Calculated properties

- diffusion of Zr in the plane of the coincidence interface of Cu(111) with Si-terminated 3C-SiC(111), matched at 13:9 surface cells, rotated by 13.9°, SiC strained by -1.4% and -1.4%: PBEsol (remark: the same calculation in r2SCAN missed its lab check; an idealized interface) energy of the substitutional Zr above the most stable state of Zr there 0.00 eV
- zirconium volume diffusion in crystalline fcc rhodium: r2SCAN (remark: this method missed its lab check) energy of the substitutional Zr above the most stable state of Zr there 0.00 eV, energy of the pair of substitutional Zr and a vacancy on Rh sites above the most stable state of Zr there 1.65 eV